DFT results

When the reaction [C4H9S]* + WF6 → F* + [C4H9S]WF5* at a full inhibitor layer of butanethiol (bound by BuSH → C4H9S* + ½ H2; 6.1 per nm²) on bare (110) face of tungsten (1.48 nm² cell) is calculated with r²SCAN+rVV10 (remark: an inhibitor lifts off the surface, over an unknown barrier; includes a rearrangement of the surface), the W–S distance between the reacting atoms in the transition state is 2.39 angstrom, the reacting W-F distance at the transition state (shorter of two) is 2.15 angstrom and the transition-state W-F distance of the reacting pairs, longer of the two is 2.37 angstrom.